When KI₂ (R3̄m) is calculated with WC, the volume is 53 Å³ per atom.

When CoAlSi (F4̄3m) is calculated with N12 (remark: without LO-TO splitting), the highest optical phonon frequency at Γ is 340 cm^-1.

When NaLi₂VO₄ (I4̄2m) is calculated with PBEsol, the wavenumber of the lowest-lying optical phonon at the Brillouin zone centre (negative if imaginary) is 132.2 cm^-1, the average ε∞ is 3.206 and the directionally averaged long-wavelength refractive index is 1.790.

We ran PET-OMat-S (machine-learned potential) on MgMnCo₄Au₂N₂ (I4/mmm) and found that its volume is 12 Å³ per atom.